Computed values

Fe3PtNi in P4mm (+2.4% uniaxial strain along [001]) was studied in PBEsol, where its largest spin moment on one atom equals 2.755 μB and its uniaxial stress, positive in tension equals 3.038 GPa.
InAl6Sb5As2 in Imm2 was studied in PET-MAD-S 1.6 (machine-learned potential), where its formation energy equals -0.32 eV/atom.